tetragonal La$_2$Pd$_4$PtGe$_3$ (space group #115)
functional: r2SCAN
worst-axis resistivity scaling figure of merit ρ$_0$ × λ: 31.6 ×10⁻¹⁶ Ω m²

rhombohedral AgGa$_2$Al (space group #160)
functional: r2SCAN
worst-axis resistivity scaling figure of merit ρ$_0$ × λ: 8.91 ×10⁻¹⁶ Ω m²

CaIn6 (space group P4/nbm)
functional: r2SCAN
worst-axis resistivity scaling figure of merit ρ$_0$ × λ: 29.1 ×10⁻¹⁶ Ω m²

tetragonal BaFeIrAs$_2$ (space group #119)
functional: r2SCAN
worst-axis resistivity scaling figure of merit ρ$_0$ × λ: 32.0 ×10⁻¹⁶ Ω m²

hexagonal Ca$_3$PtIn$_3$Ge$_2$ (space group #189)
functional: r2SCAN
worst-axis resistivity scaling figure of merit ρ$_0$ × λ: 33.5 ×10⁻¹⁶ Ω m²

RuSnSb6 (space group C2/m)
functional: r2SCAN+rVV10
worst-axis resistivity scaling figure of merit ρ$_0$ × λ: 141 ×10⁻¹⁶ Ω m²

Ho3Cu4Sn4 (space group Immm)
functional: r2SCAN
worst-axis resistivity scaling figure of merit ρ$_0$ × λ: 50.3 ×10⁻¹⁶ Ω m²

Y6Sn2BiSe3 (space group C2/m)
functional: r2SCAN+rVV10
worst-axis resistivity scaling figure of merit ρ$_0$ × λ: 40.3 ×10⁻¹⁶ Ω m²